PET-OMAD-S (machine-learned potential) predicts that Li2TlGaSe2Te2 [P1] has a mean atomic volume of 27.8 Å3/atom.